When the recoil ejection of N from the surface of AlN(10-10) with one OH on each top Al and one H on each top N (kick along the outward normal to the N atom, which has 4 N-Al bonds to the surface and lies 3.08 Å below the highest atom, 0.93 nm² cell at 0 K) is calculated with r2SCAN molecular dynamics (remark: not checked against measurements), the estimated outward kinetic energy Ek retained by the nitrogen atom after ejection by a recoil of 19.19 eV is 1.67 eV and the estimated outward kinetic energy Ek retained by the nitrogen atom after ejection by a recoil of 20.95 eV is 3.34 eV.